DFT results

N-for-Si substitution at a Si dangling bond with three C back-bonds near the SiO2/4H-SiC(11-20) interface, 0.8 Å into the 4H-SiC from interface 2 by r²SCAN (remark: one site in one model; shallow levels aren't counted) => stable charge with the Fermi level at the VBM of 4H-SiC 1 e, stable charge with the Fermi level at the CBM of 4H-SiC 0.00 e